trigonal ordered Sc₀.₂₅In₀.₃₇₅Ga₀.₃₇₅N (P3m1), Cd substituting for Ga (CdGa) (site 1 of 3), 1/12 substitution / HSE06 (remark: doubtful: a missing or small moment may come from starting with too little spin, or none) / substitutional energy: 3.64 eV
cubic HfTaAl₄ (F4̄3m), neutral vacant Al site (VAl), simulation box of 24 atoms / LDA / DOS near EF (about ±0.4 eV): 0.343 states/eV per atom
InPd4Sb3 (Imm2) / LDA / DOS near EF (about ±0.4 eV): 0.460 states/eV per atom
Na3TeF (Pm-3m), S substituting for Te, 1 in 8 / r2SCAN / lattice parameter a: 4.627 Å / average of the 12 shortest interatomic distances from the doping site: 3.194 Å / atomic volume change ΔΩ/Ω0: -2.110 %
In5Sn2 (C2/m), neutral Sn vacancy, 28-atom cell / HSE06 / DOS near EF (about ±0.4 eV): 0.418 states/eV per atom
cubic V₃Cu (Pm3̄n), neutral vanadium on the Cu site, simulation box of 32 atoms / PBEsol / DOS near EF (about ±0.4 eV): 1.294 states/eV per atom / total spin magnetic moment of the cell: 0.000 Bohr magnetons / largest single-site spin moment (m_max): 0.000 Bohr magnetons
monoclinic LaGa₃ (C2/m) / HSE06 / calculated electronic band gap: 0.00 eV
trigonal ordered NbSe₁.₇₅S₀.₂₅ (P3m1) / rVV10 / cell volume per atom: 22.4 Å³/atom
orthorhombic Sc₅Si₂Te₂ (Cmce) / PET-OMat-S (machine-learned potential) / E_f: -0.97 eV atom⁻¹
Ge2Bi2S2Te3 (Cm) / r2SCAN+rVV10 / calculated electronic band gap: 0.62 eV
monoclinic Ta₂Nb₇ (C2/m), (0 1 0)-oriented surface, 9.3 Å thick / r2SCAN / mean nearest-neighbour distance: 2.758 Å / film thickness measured between the outermost atomic centers: 6.849 Å / shortest nearest-neighbor distance: 2.743 Å
Nb3Rh (Fm-3m) / BEEF-vdW / DOS near EF (about ±0.2 eV): 0.682 states/eV per atom / average electron speed at the Fermi level: 3.671 10⁵ m/s